GaN, (O$_{N}$ + Li$_{Ga}$) complex, charge +1, spin 1, about C1 symmetry, nucleus: Ga with 4 N at 1.93 to 1.95 Å, 1.95 Å from the atom with the most spin, the highest in isotropic coupling's size of 3 such / hybrid DFT (HSE06) (remark: the isotropic part lacks core polarization) / isotropic ⁶⁹Ga hyperfine coupling a: -55.8 MHz / axial ⁶⁹Ga hyperfine coupling b (A∥ = a + 2b): 1.46 MHz